Calculated properties

RuIrGa2 (#123) by PET-MAD-S 1.6 (machine-learned potential) => Hill shear modulus 92.22 GPa, Young's modulus E in the Hill approximation 239.3 GPa, second-order elastic constant C11 314.2 GPa, second-order elastic constant C12 142.0 GPa, second-order elastic constant C13 130.7 GPa, second-order elastic constant C33 334.5 GPa
ZrSiC2 (#156) by PBEsol => Hill shear modulus 52.73 GPa, Young's modulus E in the Hill approximation 143.0 GPa, second-order elastic constant C11 272.4 GPa, second-order elastic constant C12 93.57 GPa, second-order elastic constant C13 132.6 GPa
Ba2SrS3 (#164) by PBEsol => Hill shear modulus 28.15 GPa, Young's modulus E in the Hill approximation 70.74 GPa, second-order elastic constant C11 82.85 GPa, second-order elastic constant C12 26.60 GPa, second-order elastic constant C13 35.09 GPa
Au2Al2SSe3 (#5) by PBEsol => Hill shear modulus 13.71 GPa, Young's modulus E in the Hill approximation 36.90 GPa, highest Γ-point phonon frequency of the simulation cell 379.1 cm-1, isotropic Poisson ratio (VRH) 0.346, v_L (polycrystal) 2.961 km s⁻¹, polycrystalline transverse sound velocity 1.437 km s⁻¹
Mg4S2SeTe (#8) by r2SCAN => Hill shear modulus 41.95 GPa, Young's modulus E in the Hill approximation 102.5 GPa, isotropic Poisson ratio (VRH) 0.222, v_L (polycrystal) 5.617 km s⁻¹, polycrystalline transverse sound velocity 3.359 km s⁻¹
PbCdSn2Se4 (#10) by PBEsol => Hill shear modulus 24.92 GPa, Young's modulus E in the Hill approximation 65.34 GPa, isotropic Poisson ratio (VRH) 0.311, v_L (polycrystal) 3.602 km s⁻¹, polycrystalline transverse sound velocity 1.887 km s⁻¹, θ_D from elastic constants 212.4 K
Sn3Pb2SeTe4 (#12) by PET-OMat-S (machine-learned potential) => Hill shear modulus 19.54 GPa, Young's modulus E in the Hill approximation 50.21 GPa, highest Γ-point phonon frequency of the simulation cell 114.9 cm-1, mixing energy relative to Pb5SeTe4 and Sn5SeTe4 in the C2/m structure 2.625 meV per atom, isotropic Poisson ratio (VRH) 0.285, v_L (polycrystal) 3.073 km s⁻¹
CaMg3Sb2N6 (#1) by PBEsol => Hill shear modulus 49.71 GPa, Young's modulus E in the Hill approximation 129.8 GPa, isotropic Poisson ratio (VRH) 0.306, v_L (polycrystal) 6.462 km s⁻¹, polycrystalline transverse sound velocity 3.416 km s⁻¹
BaGa2Te4 (#66) by PET-OMat-S (machine-learned potential) => Hill shear modulus 11.01 GPa, Young's modulus E in the Hill approximation 27.45 GPa, isotropic Poisson ratio (VRH) 0.246, v_L (polycrystal) 2.542 km s⁻¹, polycrystalline transverse sound velocity 1.475 km s⁻¹, θ_D from elastic constants 146.4 K
TaCuAl (Imma) by MACE-MPA-0 (machine-learned potential) => Hill shear modulus 101.7 GPa, Young's modulus E in the Hill approximation 258.8 GPa, isotropic Poisson ratio (VRH) 0.273, v_L (polycrystal) 5.592 km s⁻¹, polycrystalline transverse sound velocity 3.126 km s⁻¹, θ_D from elastic constants 425.4 K
Ti4AuZn (#123) by PET-OMat-S (machine-learned potential) => Hill shear modulus 53.24 GPa, Young's modulus E in the Hill approximation 138.3 GPa, second-order elastic constant C11 178.1 GPa, second-order elastic constant C12 62.50 GPa, second-order elastic constant C13 99.23 GPa, second-order elastic constant C33 150.8 GPa
NaAlS2 (#160) by PET-OMat-S (machine-learned potential) => Hill shear modulus 31.42 GPa, Young's modulus E in the Hill approximation 79.57 GPa, second-order elastic constant C11 125.8 GPa, second-order elastic constant C12 39.17 GPa, second-order elastic constant C13 20.12 GPa, second-order elastic constant C33 105.5 GPa